Crystal	Theory	Distance d to the binding site [Å]	VL shift [eV]
N$_2$/NaF(001) (ε = +1%)	PBE-D3	2.69	-0.034